DFT results

Crystal & System & Theory & Remark & per-cell infrared absorption intensity for light polarized normal to the surface [km/mol] \\
\hline
α-cristobalite SiO2(101) with a single-silanol density of 4.9 nm⁻² & band of the symmetric O-C stretch of CH bonded to two O (mixed with the bend of CH bonded to two O; one mode per cell) at the reacting site after the step O-HfCl3* + HCOOH → O-HfCl2(O2CH)* + HCl (earlier: HfCl4 binds at O-H and loses Cl as HCl), computational cell 1.6 nm² in area & PBEsol & not checked against measurements; another conformer than in r2SCAN+rVV10; the product may have lower forms & 30 \\